Computed values

Within PET-OMAD-S (machine-learned potential), Zn<sub>3</sub>Se<sub>2</sub>Te [P3m1, #156] is found to have a B<sub>0</sub> of 57 GPa.